Calculated properties

| Compound | Space group | Method | Result |
|---|---|---|---|
| Nb5Mo4Pt | P4/mmm | r2SCAN | states at the Fermi level per eV per atom of its element (Nb 4d) 0.73; states at the Fermi level per eV per atom of its element (Mo 4d) 0.57; states at the Fermi level per eV per atom of its element (Pt 5d) 0.59 |
| Ti5Sc | P-62m | r2SCAN | states at the Fermi level per eV per atom of its element (Sc 3d) 0.34; states at the Fermi level per eV per atom of its element (Ti 3d) 0.79 |
| Sn3Ni2Sc2 | Cmcm | r2SCAN | states at the Fermi level per eV per atom of its element (Sc 3d) 0.68; states at the Fermi level per eV per atom of its element (Ni 3d) 0.49; states at the Fermi level per eV per atom of its element (Sn 5s) 0.023; states at the Fermi level per eV per atom of its element (Sn 5p) 0.29 |
| Ca2Pt2Sn | Immm | r2SCAN | states at the Fermi level per eV per atom of its element (Ca 3d) 0.25; states at the Fermi level per eV per atom of its element (Pt 5d) 0.29; states at the Fermi level per eV per atom of its element (Sn 5s) 0.036; states at the Fermi level per eV per atom of its element (Sn 5p) 0.96 |
| BiGaBa2Sb | Pmmn | r2SCAN+rVV10 | states at the Fermi level per eV per atom of its element (Sb 5p) 0.14 |
| FeScP | P2_1/m | r2SCAN | states at the Fermi level per eV per atom of its element (Sc 3d) 0.28; states at the Fermi level per eV per atom of its element (Fe 3d) 0.52; states at the Fermi level per eV per atom of its element (P 3p) 0.056 |
| InCu4Sr2Ge3 | P-4m2 | r2SCAN | states at the Fermi level per eV per atom of its element (Sr 4d) 0.42; states at the Fermi level per eV per atom of its element (Cu 3d) 0.15; states at the Fermi level per eV per atom of its element (In 5s) 0.080; states at the Fermi level per eV per atom of its element (In 5p) 0.42; states at the Fermi level per eV per atom of its element (Ge 4s) 0.046; states at the Fermi level per eV per atom of its element (Ge 4p) 0.57 |
| RuCo5Sc6 | Immm | r2SCAN | states at the Fermi level per eV per atom of its element (Sc 3d) 0.18; states at the Fermi level per eV per atom of its element (Co 3d) 0.17; states at the Fermi level per eV per atom of its element (Ru 4d) 0.17 |
| ZnMgYLa | P4mm | r2SCAN | states at the Fermi level per eV per atom of its element (La 5d) 1.43; states at the Fermi level per eV per atom of its element (La 4f) 0.12; states at the Fermi level per eV per atom of its element (Y 4d) 1.31; states at the Fermi level per eV per atom of its element (Zn 3d) 0.022 |
| Sr2NiSn2 | C2/m | r2SCAN | states at the Fermi level per eV per atom of its element (Sr 4d) 0.45; states at the Fermi level per eV per atom of its element (Ni 3d) 0.77; states at the Fermi level per eV per atom of its element (Sn 5s) 0.032; states at the Fermi level per eV per atom of its element (Sn 5p) 0.59 |
| Sr2F5 | Ibam | r2SCAN | states at the Fermi level per eV per atom of its element (Sr 4d) 0.003; states at the Fermi level per eV per atom of its element (F 2p) 0.13 |
| TlRuMgTh2 | P2_1/m | r2SCAN | states at the Fermi level per eV per atom of its element (Th 6d) 0.72; states at the Fermi level per eV per atom of its element (Th 5f) 0.19; states at the Fermi level per eV per atom of its element (Ru 4d) 0.25; states at the Fermi level per eV per atom of its element (Tl 6s) 0.023; states at the Fermi level per eV per atom of its element (Tl 6p) 0.42 |
| AuPt2Ca3 | P4/mmm | r2SCAN | states at the Fermi level per eV per atom of its element (Ca 3d) 0.27; states at the Fermi level per eV per atom of its element (Pt 5d) 0.082; states at the Fermi level per eV per atom of its element (Au 5d) 0.030 |
| InPd3Sr2As4 | P-4m2 | r2SCAN | states at the Fermi level per eV per atom of its element (Sr 4d) 0.18; states at the Fermi level per eV per atom of its element (Pd 4d) 0.43; states at the Fermi level per eV per atom of its element (In 5s) 0.13; states at the Fermi level per eV per atom of its element (In 5p) 0.12; states at the Fermi level per eV per atom of its element (As 4s) 0.053; states at the Fermi level per eV per atom of its element (As 4p) 0.51 |
| CaNi5Si2 | Immm | r2SCAN | states at the Fermi level per eV per atom of its element (Ca 3d) 0.38; states at the Fermi level per eV per atom of its element (Ni 3d) 0.47; states at the Fermi level per eV per atom of its element (Si 3p) 0.41 |
| LaFeC | C2/m | r2SCAN | states at the Fermi level per eV per atom of its element (La 5d) 0.73; states at the Fermi level per eV per atom of its element (La 4f) 0.084; states at the Fermi level per eV per atom of its element (Fe 3d) 0.62; states at the Fermi level per eV per atom of its element (C 2p) 0.11 |
| Ba4RhAu | P21/c | r2SCAN | states at the Fermi level per eV per atom of its element (Ba 5d) 0.37; states at the Fermi level per eV per atom of its element (Rh 4d) 0.093; states at the Fermi level per eV per atom of its element (Au 5d) 0.014 |
| Ba2SnBiAs | P21/m | r2SCAN+rVV10 | states at the Fermi level per eV per atom of its element (As 4p) 0.071 |
| PtMn3Te8 | R-3m | r2SCAN+rVV10 | states at the Fermi level per eV per atom of its element (Mn 3d) 0.23; states at the Fermi level per eV per atom of its element (Pt 5d) 0.15; states at the Fermi level per eV per atom of its element (Te 5s) 0.009; states at the Fermi level per eV per atom of its element (Te 5p) 0.46 |
| Ag4PuF10 | I4/m | r2SCAN+U | states at the Fermi level per eV per atom of its element (Ag 4d) 1.18; states at the Fermi level per eV per atom of its element (Pu 6d) 0.020; states at the Fermi level per eV per atom of its element (Pu 5f) 0.11; states at the Fermi level per eV per atom of its element (F 2p) 0.21 |
| Al9RhSr | P6_3/mmc | r2SCAN | states at the Fermi level per eV per atom of its element (Sr 4d) 0.28; states at the Fermi level per eV per atom of its element (Rh 4d) 0.23; states at the Fermi level per eV per atom of its element (Al 3p) 0.27 |
| Ca2AuGa2 | C2/m | r2SCAN | states at the Fermi level per eV per atom of its element (Ca 3d) 0.43; states at the Fermi level per eV per atom of its element (Au 5d) 0.095; states at the Fermi level per eV per atom of its element (Ga 4s) 0.030; states at the Fermi level per eV per atom of its element (Ga 4p) 0.81 |
| Y2ScIn | Imm2 | r2SCAN | states at the Fermi level per eV per atom of its element (Y 4d) 1.01; states at the Fermi level per eV per atom of its element (Sc 3d) 1.01; states at the Fermi level per eV per atom of its element (In 5s) 0.009; states at the Fermi level per eV per atom of its element (In 5p) 0.36 |
| ZnSc5Se4 | I4/m | r2SCAN | states at the Fermi level per eV per atom of its element (Zn 3d) 0.012; states at the Fermi level per eV per atom of its element (Sc 3d) 0.51; states at the Fermi level per eV per atom of its element (Se 4p) 0.055 |
| Ni2USiC | Cmcm | r2SCAN | states at the Fermi level per eV per atom of its element (U 6d) 0.66; states at the Fermi level per eV per atom of its element (U 5f) 1.52; states at the Fermi level per eV per atom of its element (Ni 3d) 0.45; states at the Fermi level per eV per atom of its element (Si 3p) 0.23; states at the Fermi level per eV per atom of its element (C 2p) 0.20 |
| Al2Pd5Ce | I4/mmm | r2SCAN | states at the Fermi level per eV per atom of its element (Ce 5d) 0.26; states at the Fermi level per eV per atom of its element (Ce 4f) 2.37; states at the Fermi level per eV per atom of its element (Pd 4d) 0.14; states at the Fermi level per eV per atom of its element (Al 3p) 0.25 |
| ZnPd3Sr4 | Pmm2 | r2SCAN | states at the Fermi level per eV per atom of its element (Sr 4d) 0.50; states at the Fermi level per eV per atom of its element (Pd 4d) 0.11; states at the Fermi level per eV per atom of its element (Zn 3d) 0.005 |
| LaY2Ni3In3 | Amm2 | r2SCAN | states at the Fermi level per eV per atom of its element (La 5d) 0.88; states at the Fermi level per eV per atom of its element (La 4f) 0.12; states at the Fermi level per eV per atom of its element (Y 4d) 0.81; states at the Fermi level per eV per atom of its element (Ni 3d) 0.45; states at the Fermi level per eV per atom of its element (In 5s) 0.036; states at the Fermi level per eV per atom of its element (In 5p) 0.64 |
| Ir3Ta2Ti | Cmmm | r2SCAN | states at the Fermi level per eV per atom of its element (Ti 3d) 1.11; states at the Fermi level per eV per atom of its element (Ta 5d) 0.70; states at the Fermi level per eV per atom of its element (Ir 5d) 0.32 |
| ThEuGe2O7 | C2 | r2SCAN | states at the Fermi level per eV per atom of its element (Eu 5d) 0.004; states at the Fermi level per eV per atom of its element (Eu 4f) 1.38; states at the Fermi level per eV per atom of its element (Th 6d) 0.004; states at the Fermi level per eV per atom of its element (Th 5f) 0.005; states at the Fermi level per eV per atom of its element (Ge 4s) 0.001; states at the Fermi level per eV per atom of its element (Ge 4p) 0.001 |
| K4IO6 | R-3c | r2SCAN | states at the Fermi level per eV per atom of its element (I 5p) 0.001; states at the Fermi level per eV per atom of its element (O 2p) 0.94 |
| CoLa2B10 | Pbam | r2SCAN | states at the Fermi level per eV per atom of its element (La 5d) 0.38; states at the Fermi level per eV per atom of its element (La 4f) 0.084; states at the Fermi level per eV per atom of its element (Co 3d) 0.70; states at the Fermi level per eV per atom of its element (B 2p) 0.097 |